First-principles data

[r2SCAN] tetragonal ZnRhGe (space group P4/nmm): Vzz(Rh) = -6.59 ×10²¹ V/m², asymmetry parameter of the electric field gradient at Rh = 0.00, Vzz(Zn) = -0.23 ×10²¹ V/m², asymmetry parameter of the electric field gradient at Zn = 0.00, magnitude of e²qQ/h at the Zn site = 0.669 MHz, highest Zn NQR frequency = 0.201 MHz
[r2SCAN+rVV10] trigonal Sr₂RaSb₂ (space group P-3m1): Vzz(Sb) = 1.97 ×10²¹ V/m², asymmetry parameter of the electric field gradient at Sb = 0.00, magnitude of e²qQ/h at the Sb site = 25.8 MHz, highest Sb NQR frequency = 7.74 MHz
[r2SCAN+U] rhombohedral NpNa₆O₆ (space group R-3): Vzz(Na) = -1.57 ×10²¹ V/m², asymmetry parameter of the electric field gradient at Na = 0.82, magnitude of e²qQ/h at the Na site = 3.95 MHz, highest Na NQR frequency = 2.19 MHz, Vzz(O) = 2.62 ×10²¹ V/m², asymmetry parameter of the electric field gradient at O = 0.47
[r2SCAN+U] monoclinic VK₂CsF₆ (space group P2₁/c): Vzz(Cs) = -13.0 ×10²¹ V/m², asymmetry parameter of the electric field gradient at Cs = 0.64, magnitude of e²qQ/h at the Cs site = 1.08 MHz, highest Cs NQR frequency = 0.221 MHz, Vzz(K) = 1.79 ×10²¹ V/m², asymmetry parameter of the electric field gradient at K = 0.93
[r2SCAN] monoclinic Bi₂Ni₃Se₂ (space group C2/m): Vzz(Se) = 2.58 ×10²¹ V/m², asymmetry parameter of the electric field gradient at Se = 0.75
[r2SCAN] AgMgIrF6 (space group P-31c): Vzz(F) = 13.8 ×10²¹ V/m², asymmetry parameter of the electric field gradient at F = 0.51
[r2SCAN] rhombohedral GaZnCuBa (space group R3m): Vzz(Ba) = -16.9 ×10²¹ V/m², asymmetry parameter of the electric field gradient at Ba = 0.00, magnitude of e²qQ/h at the Ba site = 96.4 MHz, highest Ba NQR frequency = 48.2 MHz, Vzz(Cu) = 6.43 ×10²¹ V/m², asymmetry parameter of the electric field gradient at Cu = 0.00
[r2SCAN] cubic Ni₆Y₁₂Te (space group Im-3): Vzz(Te) = 0.00 ×10²¹ V/m²
[r2SCAN+rVV10] tetragonal TaRbCs₂Po₄ (space group I-42m): Vzz(Cs) = -9.16 ×10²¹ V/m², asymmetry parameter of the electric field gradient at Cs = 0.28, magnitude of e²qQ/h at the Cs site = 0.760 MHz, highest Cs NQR frequency = 0.162 MHz, Vzz(Rb) = -5.11 ×10²¹ V/m², asymmetry parameter of the electric field gradient at Rb = 0.00
[r2SCAN] SnP4O11 (space group Cmce): Vzz(Sn) = -11.0 ×10²¹ V/m², asymmetry parameter of the electric field gradient at Sn = 0.06
[r2SCAN] monoclinic Pd₃NiTi₂HfAs₄ (space group Pm): Vzz(Hf) = 10.8 ×10²¹ V/m², asymmetry parameter of the electric field gradient at Hf = 0.97, magnitude of e²qQ/h at the Hf site = 878 MHz, highest Hf NQR frequency = 169 MHz, Vzz(Ni) = -1.82 ×10²¹ V/m², asymmetry parameter of the electric field gradient at Ni = 0.85
[r2SCAN] tetragonal Al₂AgPd (space group P4/mmm): Vzz(Pd) = -0.54 ×10²¹ V/m², asymmetry parameter of the electric field gradient at Pd = 0.00, magnitude of e²qQ/h at the Pd site = 8.60 MHz, highest Pd NQR frequency = 2.58 MHz, Vzz(Ag) = 0.99 ×10²¹ V/m², asymmetry parameter of the electric field gradient at Ag = 0.00